Simulation summary

| Compound | Symmetry | Case | Functional | Remark | Result |
|---|---|---|---|---|---|
| interstitial H in amorphous In-Ga oxide (In:Ga = 3:1) | - | charge +1, as a hydroxyl whose O is bonded to In at 2.20 Å, In at 2.27 Å, In at 2.37 Å, with the next O 2.23 Å from H | DFT-r2SCAN | a learned potential made the glass; this method's wavenumbers just missed their lab check | harmonic wavenumber of the O–H stretching mode 3542 1/cm; bond length d(O-H) 0.977 Å; QB(H) 0.59 e |
| β-Si3N4(0001) surface with 6.0 NH2 and 6.0 NH groups per nm² | - | F atom (bonded to Si; F-Si 1.65 Å; one of 2 alike) of intact adsorbed SiF4, coverage 0.67 per nm² | r²SCAN ΔSCF on r²SCAN+rVV10 geometries | not checked against measurements | F 1s core-level shift (CLS) from the line of F bound to Si in gas-phase SiF4 -5.04 eV; ΔBE_initial(F 1s) vs. F bonded to Si in SiF4(g) -3.34 eV; F 1s core-level shift minus its initial-state part, relative to F bonded to Si in gas-phase SiF4 -1.70 eV |
| interstitial N at the coincidence interface of Si-terminated CoSi2(111) with two sheets of graphene | - | most stable site, one solute atom per 1.10 nm², matched at 3:7 surface cells, rotated by 10.9°, graphene strained by 0.1% and 0.1% | r²SCAN+rVV10 | an idealized interface, with no sites tried inside the graphene | shortest N-Si distance from the solute 1.68 Å; shortest N-Co distance from the solute 1.88 Å; Bader partial charge of the N impurity atom -2.00 e; on-site moment of the N solute by Hirshfeld population analysis 0.00 μB; V_Voronoi of the N solute 12.3 Å^3 |
| clean W(110) | - | reaction Ta(NtBu)(NMe2)3 → C10H26N4Ta* + H* (by C-H scission; Ta(NtBu)(NMe2)3 = (tert-butylimido)tris(dimethylamido)tantalum) at a full inhibitor layer of aniline (bound by aniline → C6H6N* + ½ H2; 2.0 per nm²), 1.48 nm² cell, gas at 10 Pa | transition-state theory on optB88-vdW//r²SCAN+rVV10 | not checked against measurements; assumes that the H is carried off; with estimated vibrations | log10 of the site-normalised net rate (s⁻¹) at 150 °C, parallel reactions not considered 2.1; log10 of the site-normalised net rate (s⁻¹) at 250 °C, parallel reactions not considered 0.4; log10 of the site-normalised net rate (s⁻¹) at 350 °C, parallel reactions not considered -0.8 |
| gaseous Sb(SiMe3) | - | name: (trimethylsilyl)antimony | ωB97M-V//ωB97X-D3(BJ) | not checked against measurements | VIE 7.88 eV; adiabatic ionization energy (rearranged cation) 7.60 eV; vertical electron affinity 1.35 eV; adiabatic electron affinity (AEA) 1.49 eV; vertical detachment energy (VDE) of the anion 1.59 eV |
| Os | P6_3/mmc | unsupported (0001) film with a thickness of 2.38 nm, made, 11 atomic layers, 300 K, current along [1-100] | RPBE on rescaled r²SCAN geometries | not checked against measurements | width-normalised ballistic conductance for a chemical potential shift of -0.2 eV 38.1 G₀/nm; width-normalised ballistic conductance for a chemical potential shift of -0.1 eV 37.8 G₀/nm; width-normalised ballistic conductance for a chemical potential shift of +0.1 eV 37.6 G₀/nm; width-normalised ballistic conductance for a chemical potential shift of +0.2 eV 37.6 G₀/nm |
| bixbyite In2O3 | Ia-3 | Li on In's site, charge -1, spin 1/2, on the In site with 6 O at a mean 2.19 Å, about C1 symmetry | PBEsol on HSE06 geometries | this charge is never the stable one | spin population summed over all In atoms -0.02 electrons; spin population summed over all Li atoms 0.00 electrons; spin population summed over all O atoms 1.02 electrons |
| clean anatase TiO2(101) surface | - | ordered monolayer of the thiol C12H10S (R-SH → RS* + H*, R = biphenyl-4-yl, H* on a surface anion) | BEEF-vdW on rev-vdW-DF2 geometries | not checked against measurements; a small difference, which magnifies errors; at one density or more, protons moved, so the layer isn't quite the equation's product | reaction energy ΔEr per molecule inserted into the monolayer (from 2.58 to 3.45 molecules/nm², negative if downhill) -0.9 eV; reaction energy ΔEr per molecule inserted into the monolayer (from 3.45 to 5.17 molecules/nm², negative if downhill) 1.4 eV |